## Zr$_{2}$Co in I4/mcm
DFT-r2SCAN results
shear modulus: 28.5 GPa
Young's modulus: 78.6 GPa

## NiTi2Te4 in C2/m
DFT-r2SCAN results
shear modulus: 35 GPa
Young's modulus: 85 GPa